Computed values

With r²SCAN, we obtain for Hg6S5Te (space group P3m1) a lowest optical phonon at the zone centre (negative if imaginary) of 12.17 cm⁻¹.
With GGA-PBEsol, we obtain for Ni2PdVGe2 (space group P4mm) (at 15 GPa) a lowest optical phonon at the zone centre (negative if imaginary) of 110.1 cm⁻¹.
With GGA-PBEsol, we obtain for CdNaPO4 (space group I-4) (-1.5% biaxial strain in the (100) plane) a lowest optical phonon at the zone centre (negative if imaginary) of 98.82 cm⁻¹, a mean electronic relative permittivity of 2.617 and a long-wavelength refractive index (mean over directions) of 1.618.
Calculations on AlGa3N2As2 (space group Cm) (on the lattice of Ga3AlN2P2) with GGA-PBEsol yield a lowest optical phonon at the zone centre (negative if imaginary) of 39.41 cm⁻¹.
Calculations on MgCd2Te3 (space group Cc) with GGA-PBEsol yield a lowest optical phonon at the zone centre (negative if imaginary) of 29.13 cm⁻¹.
Calculations on half-Heusler SnPtZr (+3% uniaxial strain along [001], other dimensions held) with r²SCAN yield a lowest optical phonon at the zone centre (negative if imaginary) of 153.2 cm⁻¹.
Calculations on K2CaCdSb2 (space group P-4m2) (+2.4% uniaxial strain along [100]) with HSE yield a lowest optical phonon at the zone centre (negative if imaginary) of 70.21 cm⁻¹.
With GGA-PBEsol, we obtain for AlScO3 (space group P21/m) (+3% biaxial strain in the (100) plane, other dimensions held) a lowest optical phonon at the zone centre (negative if imaginary) of 123.8 cm⁻¹, a mean electronic relative permittivity of 3.583 and a long-wavelength refractive index (mean over directions) of 1.893.
Calculations on Ba4SSe3 (space group P4/mmm) (on the lattice of Sr4SSe3) with PET-OMat-S (machine-learned potential) yield a lowest optical phonon at the zone centre (negative if imaginary) of 31.10 cm⁻¹.
Calculations on MoNb7Ta4 (space group I4/mmm) with SevenNet-l3i5 (machine-learned potential) yield a lowest optical phonon at the zone centre (negative if imaginary) of 53.93 cm⁻¹.
Calculations on AlBN2 (space group P-4m2) (+0.75% biaxial strain in the (110) plane) with GGA-PBEsol yield a lowest optical phonon at the zone centre (negative if imaginary) of 418.1 cm⁻¹, a mean lattice thermal conductivity at 300 K of 110.5 W/(m K), a lattice thermal conductivity across the c axis at 300 K of 116.7 W/(m K), a lattice thermal conductivity along the c axis at 300 K of 97.92 W/(m K) and a mean lattice thermal conductivity at 300 K with a single isotope of each element of 113.1 W/(m K).
Calculations on Ta3MoCo2 (space group Fmm2) with PET-OMat-S (machine-learned potential) yield a lowest optical phonon at the zone centre (negative if imaginary) of 103.3 cm⁻¹.
Calculations on Al2Ir3Sc (space group P4/mmm) with GGA-PBEsol yield a lowest optical phonon at the zone centre (negative if imaginary) of 89.60 cm⁻¹, a resistivity from phonons at 300 K (in the basal plane) of 6.729 μΩ cm, a resistivity from phonons at 300 K (along c) of 17.89 μΩ cm, an electron-phonon coupling constant λ of 0.193 and an electrons' mean free path at 300 K of 46.87 nm.
With HSE, we obtain for Pd5Ti (space group Cmmm) a lowest optical phonon at the zone centre (negative if imaginary) of 115.7 cm⁻¹.
With r²SCAN, we obtain for KSbTe2 (space group P4mm) a lowest optical phonon at the zone centre (negative if imaginary) of -106.8 cm⁻¹.
Calculations on WBaAs3 (space group C2/m) (at 3 GPa) with GGA-PBEsol yield a lowest optical phonon at the zone centre (negative if imaginary) of 56.86 cm⁻¹.